First-principles data

ωB97M-V/C-PCM//B3LYP-D4 run on reaction CH3C(O)OOH + SiHF2(GeH3) → CH3COOH + SiF2(OH)(GeH3) in aqueous solution, in pure water, 1 M undissociated molecules, continuum solvation only (remark: checked against only a few measurements) finished: Gibbs energy of reaction at 25 °C = -451.6 kJ/mol
PBE0-D3(BJ)/SMD//B3LYP-D4 run on aqueous HF + SiF3(OAs(OH)2) reaction that gives SiF4 + As(OH)3, in pure water, 1 M undissociated molecules, continuum solvation only (remark: checked against only a few measurements; the continuum hydrates HF too weakly) finished: Gibbs energy of reaction at 25 °C = -15.7 kJ/mol
DLPNO-CCSD(T)/CBS//B3LYP-D4 plus ωB97M-V/SMD solvation run on the aqueous reaction H2O2 + GeHF(GeH3)2 → H2O + GeHF(GeH3)(OGeH3), undissociated molecules at 1 mol/L in pure water, no explicit solvent (remark: checked against only a few measurements) finished: Gibbs energy of reaction at 25 °C = -373.9 kJ/mol
LC-ωPBE-D3(BJ)/SMD//B3LYP-D4 run on reaction HF + SiH3Br → HBr + SiH3F in aqueous solution, in pure water, 1 M undissociated molecules, continuum solvation only (remark: checked against only a few measurements; the continuum hydrates HF too weakly) finished: Gibbs energy of reaction at 25 °C = -24.2 kJ/mol